Computed values

| compound | method | remark | Schottky barrier to the valence band [eV] |
|---|---|---|---|
| a-HfO2/Ru3Ca interface | r²SCAN with HSE06 band edges | a learned potential made the glass; doubtful | 4.49 |
| Cmcm HfSi2(021) on Fm-3m PbS(111), fit 2 | r²SCAN+rVV10 with HSE06 band edges | this method failed a lab check: a barrier's change between two metals on one substrate | 0.00529 |
| a-HfO2/PtSn interface | r²SCAN with HSE06 band edges | a learned potential made the glass; doubtful | 3.44 |
| a-HfO2/AlSn interface | r²SCAN with HSE06 band edges | a learned potential made the glass; doubtful | 4.29 |
| Cd3Ti on amorphous HfO2 | r²SCAN with HSE06 band edges | a learned potential made the glass; doubtful | 4.30 |
| a-ZrO2/PbRe interface | r²SCAN with HSE06 band edges | a learned potential made the glass; doubtful | 3.70 |
| a-HfO2/Mn3Co interface | r²SCAN with HSE06 band edges | a learned potential made the glass; doubtful | 3.72 |
| a-HfSiO4/Ta3W interface | r²SCAN with HSE06 band edges | a learned potential made the glass; doubtful | 4.59 |